Computed values

LDA run on wurtzite AlN alloyed with Zn and Zr at 8.33% and 8.33% of the cation sites, respectively, (0001) film at +2% biaxial strain, one quasi-random Al40Zn4Zr4N48 cell, single domain (remark: not checked against measurements) finished: e33 = 2.47 C m⁻², e31 = -0.61 C m⁻², e15 = -0.23 C m⁻², effective piezoelectric stress coefficient e31,f of a clamped film = -1.78 C m⁻²
r2SCAN+rVV10 run on polar Pca2₁ Hf0.5Zr0.5O2 with cation-site fractions of 12.5% Y and 6.25% W, stress-free, one quasi-random Hf13Zr13Y4W2O64 cell, single domain, axis 1 the long one and 3 along the polarization as counted from fluorite (remark: not checked against measurements) finished: e33 = -1.77 C m⁻², e31 = -2.04 C m⁻², e32 = -1.74 C m⁻², e15 = -0.30 C m⁻², e24 = 0.63 C m⁻²
PBEsol run on Be-doped wurtzite ZnO with Be on 8.33% of cation sites, (0001) film at +2% biaxial strain, one quasi-random Zn44Be4O48 cell, single domain (remark: not checked against measurements) finished: e33 = 1.50 C m⁻², e31 = -0.45 C m⁻², e15 = -0.40 C m⁻², effective piezoelectric stress coefficient e31,f of a clamped film = -1.25 C m⁻²
LDA run on Sr-doped wurtzite ZnO with Sr on 8.33% of cation sites, stress-free, one quasi-random Zn44Sr4O48 cell, single domain (remark: not checked against measurements) finished: e33 = 1.36 C m⁻², e31 = -0.65 C m⁻², e15 = -0.51 C m⁻², effective piezoelectric stress coefficient e31,f of a clamped film = -1.43 C m⁻²
HSE06 run on polar orthorhombic (Pca21) ZrO2 with Cr on 6.25% of the cation sites and compensating vacancies on 1.56% of the O sites, stress-free, one quasi-random Zr30Cr2O63 cell, single domain, axis 1 the long one and 3 along the polarization as counted from fluorite (remark: not checked against measurements) finished: e33 = -1.46 C m⁻², e31 = -1.60 C m⁻², e32 = -1.51 C m⁻², e15 = -0.26 C m⁻², e24 = 0.55 C m⁻²
r2SCAN run on polar Pca2₁ ZrO2 with cation-site fractions of 3.12% Sr and 6.25% Ta, stress-free, one quasi-random Zr29Ta2SrO64 cell, single domain, axis 1 the long one and 3 along the polarization as counted from fluorite (remark: not checked against measurements) finished: e33 = -1.51 C m⁻², e31 = -2.17 C m⁻², e32 = -1.89 C m⁻², e15 = -0.30 C m⁻², e24 = 0.79 C m⁻²
PBEsol run on Y-doped wurtzite Al0.75Sc0.25N with Y on 16.7% of cation sites, (0001) film at +1% biaxial strain, one quasi-random Al28Sc12Y8N48 cell, single domain (remark: not checked against measurements) finished: e33 = 3.06 C m⁻², e31 = -0.78 C m⁻², e15 = -0.23 C m⁻², effective piezoelectric stress coefficient e31,f of a clamped film = -3.21 C m⁻²
PBEsol run on wurtzite GaN alloyed with Sr and Zr at 4.17% and 4.17% of the cation sites, respectively, stress-free, one quasi-random Ga44Sr2Zr2N48 cell, single domain (remark: not checked against measurements) finished: e33 = 0.95 C m⁻², e31 = -0.44 C m⁻², e15 = -0.31 C m⁻², effective piezoelectric stress coefficient e31,f of a clamped film = -0.74 C m⁻²
r2SCAN+rVV10 run on polar orthorhombic (Pca21) ZrO2 with Al on 6.25% of the cation sites and compensating vacancies on 1.56% of the O sites, (001) film at -3% biaxial strain, one quasi-random Zr30Al2O63 cell, single domain, axis 1 the long one and 3 along the polarization as counted from fluorite (remark: not checked against measurements; functionals disagree widely) finished: e33 = -0.28 C m⁻²
LDA run on wurtzite AlN with Mg on 16.7% of the cation sites and Zr on 16.7% of the cation sites, (0001) film at -3% biaxial strain, one quasi-random Al32Mg8Zr8N48 cell, single domain (remark: not checked against measurements) finished: e33 = 1.75 C m⁻², e31 = -0.78 C m⁻², e15 = -0.62 C m⁻², effective piezoelectric stress coefficient e31,f of a clamped film = -1.54 C m⁻²
LDA run on lanthanum-doped wurtzite AlN (16.7% of cation sites) with dopants filling consecutive basal planes in turn, stress-free, Al40La8N48 cell, single domain (remark: not checked against measurements) finished: e33 = 1.62 C m⁻², e31 = -0.53 C m⁻², e15 = -0.72 C m⁻², effective piezoelectric stress coefficient e31,f of a clamped film = -1.17 C m⁻²
r2SCAN run on wurtzite AlN with Si on 18.8% of the cation sites and compensating vacancies on 6.25% of the cation sites, stress-free, one quasi-random Al36Si9N48 cell, single domain (remark: not checked against measurements) finished: e33 = 1.46 C m⁻², e31 = -0.57 C m⁻², e15 = -0.28 C m⁻², effective piezoelectric stress coefficient e31,f of a clamped film = -0.98 C m⁻²
PBEsol run on La–Al co-doped polar o-phase Hf0.5Zr0.5O2 (Pca2_1) with La on 6.25% and Al on 6.25% of cation sites, compensated by vacancies on 3.12% of O sites, stress-free, one quasi-random Hf14Zr14La2Al2O62 cell, single domain, axis 1 the long one and 3 along the polarization as counted from fluorite (remark: not checked against measurements; the polar phase is strongly distorted) finished: e33 = -1.55 C m⁻², e31 = -0.31 C m⁻², e32 = -1.83 C m⁻², e15 = -0.08 C m⁻², e24 = 0.88 C m⁻²
r2SCAN run on wurtzite GaN, (0001) film at +2% biaxial strain, single domain (remark: not checked against measurements) finished: e33 = 0.96 C m⁻², e31 = -0.21 C m⁻², e15 = -0.18 C m⁻², effective piezoelectric stress coefficient e31,f of a clamped film = -0.44 C m⁻²
r2SCAN run on wurtzite AlN alloyed with Ca and Ti at 8.33% and 8.33% of the cation sites, respectively, (0001) film at +3% biaxial strain, one quasi-random Al40Ca4Ti4N48 cell, single domain (remark: not checked against measurements) finished: e33 = 2.40 C m⁻², e31 = -0.37 C m⁻², e15 = -0.10 C m⁻², effective piezoelectric stress coefficient e31,f of a clamped film = -1.55 C m⁻²
r2SCAN run on wurtzite AlN alloyed with Zn and Si at 8.33% and 8.33% of the cation sites, respectively, (0001) film at -3% biaxial strain, one quasi-random Al40Zn4Si4N48 cell, single domain (remark: not checked against measurements) finished: e33 = 0.87 C m⁻², e31 = -0.75 C m⁻², e15 = -0.51 C m⁻², effective piezoelectric stress coefficient e31,f of a clamped film = -0.96 C m⁻²
PBEsol run on polar orthorhombic Hf0.5Zr0.5O2 (space group 29) with a cation-site Ce fraction of 12.5%, (001) film at 0% biaxial strain, one quasi-random Hf14Zr14Ce4O64 cell, single domain, axis 1 the long one and 3 along the polarization as counted from fluorite (remark: not checked against measurements) finished: e33 = -1.51 C m⁻², e31 = -1.33 C m⁻², e32 = -1.44 C m⁻², e15 = -0.15 C m⁻², e24 = 0.72 C m⁻²
PBEsol run on Ca-doped wurtzite ZnO with Ca on 25% of cation sites, stress-free, one quasi-random Zn36Ca12O48 cell, single domain (remark: not checked against measurements) finished: e33 = 1.72 C m⁻², e31 = -0.61 C m⁻², e15 = -0.42 C m⁻², effective piezoelectric stress coefficient e31,f of a clamped film = -1.87 C m⁻²
r2SCAN+rVV10 run on polar orthorhombic (Pca21) Hf0.5Zr0.5O2 with Tm on 18.8% of the cation sites and compensating vacancies on 4.69% of the O sites, stress-free, one quasi-random Hf13Zr13Tm6O61 cell, single domain, axis 1 the long one and 3 along the polarization as counted from fluorite (remark: not checked against measurements; the polar phase is strongly distorted) finished: e33 = -0.49 C m⁻², e31 = 0.18 C m⁻², e32 = -0.69 C m⁻², e15 = 0.23 C m⁻², e24 = 0.77 C m⁻²
r2SCAN+rVV10 run on polar orthorhombic (Pca21) HfO2 with Co on 9.38% of the cation sites and compensating vacancies on 4.69% of the O sites, stress-free, one quasi-random Hf29Co3O61 cell, single domain, axis 1 the long one and 3 along the polarization as counted from fluorite (remark: not checked against measurements) finished: e33 = -0.98 C m⁻², e31 = -0.31 C m⁻², e32 = -1.01 C m⁻², e15 = 0.15 C m⁻², e24 = 0.83 C m⁻²
PBEsol run on polar orthorhombic (Pca21) ZrO2 with Er on 18.8% of the cation sites and compensating vacancies on 4.69% of the O sites, stress-free, one quasi-random Zr26Er6O61 cell, single domain, axis 1 the long one and 3 along the polarization as counted from fluorite (remark: not checked against measurements; the polar phase is strongly distorted; a more distorted form of the stress-free polar phase is lower) finished: e33 = 0.10 C m⁻², e31 = 1.32 C m⁻², e32 = -0.05 C m⁻², e15 = 0.28 C m⁻², e24 = 0.90 C m⁻²
r2SCAN run on wurtzite GaN co-doped with Zn on 8.33% of cation sites and O on 8.33% of anion sites, stress-free, one quasi-random Ga44Zn4N44O4 cell, single domain (remark: not checked against measurements) finished: e33 = 0.75 C m⁻², e31 = -0.41 C m⁻², e15 = -0.29 C m⁻², effective piezoelectric stress coefficient e31,f of a clamped film = -0.60 C m⁻²
HSE06 run on La–Ga co-doped polar o-phase Hf0.5Zr0.5O2 (Pca2_1) with La on 6.25% and Ga on 6.25% of cation sites, compensated by vacancies on 3.12% of O sites, stress-free, one quasi-random Hf14Zr14La2Ga2O62 cell, single domain, axis 1 the long one and 3 along the polarization as counted from fluorite (remark: not checked against measurements) finished: e33 = -1.16 C m⁻², e31 = -1.48 C m⁻², e32 = -1.45 C m⁻², e15 = -0.25 C m⁻², e24 = 0.37 C m⁻²
r2SCAN run on polar orthorhombic (Pca21) ZrO2 with Ge on 6.25% of the cation sites and uncompensated vacancies on 3.12% of the O sites, stress-free, one quasi-random Zr30Ge2O62 cell, single domain, axis 1 the long one and 3 along the polarization as counted from fluorite (remark: not checked against measurements; functionals disagree widely) finished: e33 = -1.49 C m⁻²